DFT results

Co(tmeda) adsorbed on Si-terminated CoSi2(111), tmeda: tetramethylethylenediamine by RPBE//rev-vdW-DF2 (remark: the same calculation in rev-vdW-DF2 missed its lab check) -> formation energy relative to Co(s), CH4(g), NH3(g) and H2(g) 6.59 eV
F on O's site in amorphous Ga2O3, at an O site originally bonded to Ga at 1.85 Å, Ga at 1.85 Å, Ga at 1.96 Å, Fermi level at the conduction band minimum, against ½F2 and ½O2 by HSE06 (relaxed in HSE06) (remark: a learned potential made the glass; not checked against measurements; one site in one model; the ion has left its site, so it's more like an interstitial near a neutral vacancy) -> formation energy of the defect in the -1 charge state -0.51 eV
atomic Ru adsorbed on Ru(0001) precovered with 7.9 SiF per nm², slab area 1.02 × 10⁻¹⁴ cm² per cell by rev-vdW-DF2 (remark: this method missed its lab check on clean surfaces; the layer has a lower arrangement that the search missed; the search may have missed a lower arrangement of the layer) -> E_f vs. bulk Ru 0.83 eV, change in adsorbate binding energy from the clean surface (positive = weakened, negative = strengthened) -0.51 eV
CH3CO adsorbed on the Mo (110) facet by optB88-vdW//rev-vdW-DF2 (remark: the same calculation in rev-vdW-DF2 missed its lab check) -> formation energy w.r.t. CH4(g) + H2O(g) + H2(g) 0.51 eV
Mo(CO)2 on the Mo/Si-terminated (110) surface of tetragonal MoSi2 by optB88-vdW//rev-vdW-DF2 (remark: the same calculation in rev-vdW-DF2 missed its lab check) -> formation energy relative to Mo(s), CH4(g), H2O(g) and H2(g) 2.76 eV
self-trapped holes (a peroxide at charge +2) in amorphous In-Ga oxide (In:Ga = 1:2), on atoms within a few Å of an O site at the top of the valence band, originally bonded to Ga at 1.84 Å, Ga at 1.87 Å, Ga at 1.89 Å, Fermi level at the conduction band minimum, against the perfect film by DD-PBE0 (remark: a learned potential made the glass; not checked against measurements, and a related check on crystals missed; one site in one model) -> formation energy of the defect in the +2 charge state 4.87 eV
BOC(CF3)(CHC(CF3)(O)) adsorbed on Ir(111) by r2SCAN+rVV10//rev-vdW-DF2 (remark: the same calculation in rev-vdW-DF2 missed its lab check) -> formation energy with gas-phase BH3, H2O, CH4, HF and H2 molecules as reference 6.29 eV
O vacancy near the amorphous SiO2/amorphous InGaZnO4 interface (model 2), interface 2, depth 0.5 Å into a-SiO2, CN(Si) = 1, CN(Zn) = 2, Fermi energy at the a-InGaZnO4 VBM, molecular O2 as reference by DFT (r2SCAN) (remark: one site in one model; includes a wider rearrangement of the stack; not converged with the cell's size; not checked against measurements) -> formation energy, charge state +2 1.39 eV